{"formula": "orthorhombic In3NaRb2Te6", "sg": "Fmmm", "xc": "r2SCAN+rVV10", "ρ_calc [g/cm3]": 5.27, "E_hull (compound itself excluded from the hull) [meV/atom]": 5, "atomization energy per atom [eV atom⁻¹]": 2.98}
{"formula": "tetragonal ordered LiMg0.5Zn0.5Ti6N8", "sg": "P4/mmm", "xc": "DFT-r2SCAN", "ρ_calc [g/cm3]": 5.03, "E_hull (compound itself excluded from the hull) [meV/atom]": 51, "atomization energy per atom [eV atom⁻¹]": 6.00, "density of states at the Fermi energy [per eV per atom]": 0.15}
{"formula": "monoclinic Ac2O3", "sg": "C2/m", "experimental value": "Ac2O3 (hexagonal, P-3m1): density = 9.19 g/cm³ (293 K)", "xc": "DFT-PBEsol", "ρ_calc [g/cm3]": 9.24, "E_hull (compound itself excluded from the hull) [meV/atom]": 30}
{"formula": "SiO2", "sg": "P4122", "experimental value": "SiO2 (α tridymite, C2/c): density = 2270 kg/m³, or 2.27 g/cm³", "xc": "DFT-r2SCAN", "ρ_calc [g/cm3]": 2.33}